tetragonal TiPbO₂S (P4mm, #99) was studied in AM05, where its theoretical E_gap equals 0.98 eV.
In2Ga5N7 (I-4m2) (+1.6% biaxial strain in the (001) plane) was studied in PBEsol, where its theoretical E_gap equals 0.73 eV.